Simulation summary

crystal & system & functional & remark & greatest force pulling the NH4 back [eV/Å] & rise of the NH4 at the greatest force [Å] & angle of its flight from the normal (as the NH4 comes clear) [degrees] & kinetic energy of its lateral motion (as the NH4 comes clear) [eV] & kinetic energy of its rotation and vibration (as the NH4 comes clear) [eV] & kinetic energy of the slab (as the NH4 comes clear) [eV] \\
\hline
rearranged form of amorphous Si3N4 with NH2 and NH, then modified (added HCl: 5.2 per nm²) & recoil ejection of NH4 from the surface, kick along the outward normal to the group NH4 as a whole, which has no covalent bonds to the surface and whose N lies 1.01 Å below the highest atom, 1.16 nm² cell at 0 K, one trajectory after a recoil of 5.975 eV & r2SCAN molecular dynamics & a learned potential made the glass & 1.14 & 1.48 & 11 & 0.11 & 0.05 & 0.11 \\